crystal & space group & theory & volume per atom [Å³/atom] \\
\hline
CuGeON & Pmc21 & r2SCANh & 13 \\